Calculated properties

formula & symmetry & system & method & remark & electron affinity (EA) [eV] \\
\hline
Li2Ba2SbBi & P-6m2 & (11-20) surface, 4.9 Å film & DFT-PBEsol & - & 2.14 \\
monoclinic CuAl$_{2}$Se$_{3}$I(010) surface & #8 & 9.7 Å thick film & rev-vdW-DF2 & - & 4.23 \\
MgAs$_{2}$ & - & (001)-oriented slab, thickness ~8 Å, Bi replacing the outermost As atoms & DFT-PBEsol & - & 3.45 \\
orthorhombic BeZn$_{2}$S$_{3}$(010) surface & #44 & 21.9 Å thick film & r2SCAN+D3(BJ)-ATM & - & 2.86 \\
melilite-type Be$_{2}$Y$_{2}$SiO$_{7}$(100) surface & - & 7.3 Å thick film & DFT-r2SCAN & - & 1.22 \\
tetragonal Rb$_{2}$TeCl$_{6}$(101) surface & #87 & 5.9 Å thick film & DFT-r2SCAN & - & 3.32 \\
MgBi2O6 & P42/mnm & (001) surface, 9.8 Å film & LAK & - & 6.23 \\
orthorhombic ordered Ga$_{0.6}$Al$_{0.4}$P(010) surface & #44 & 9.6 Å thick film & DFT (LDA) & - & 4.61 \\
monoclinic CaBi$_{2}$O$_{4}$(010) surface & #12 & 8.8 Å thick film & DFT-r2SCAN & - & 2.57 \\
Al5PSb4 & I-4 & (100) surface, 19.0 Å film & DFT-r2SCAN & - & 4.41 \\
tetragonal Cs$_{2}$TeCl$_{4}$Br$_{2}$(100) surface & #139 & 11.3 Å thick film & DFT-r2SCAN & - & 3.86 \\
trigonal CaAlSiH(11-20) surface & #156 & 6.2 Å thick film & DFT (LDA) & - & 4.00 \\
Mg2Cd3S4Se & R3m & (11-20) surface, 8.2 Å film & HSE12s & - & 3.64 \\
monoclinic Bi$_{2}$InS$_{4}$Cl(010) surface & #12 & 5.8 Å thick film & DFT-PBEsol & - & 4.37 \\
cubic Sr$_{2}$NF(001) surface & #227 & 7.9 Å thick film & DFT-r2SCAN & - & 1.41 \\
monoclinic ordered W$_{0.5}$Mo$_{0.5}$S$_{0.5}$Se$_{1.5}$ & #10 & free-standing 2D crystal, layer count 1 & HISS & doubtful & 3.61 \\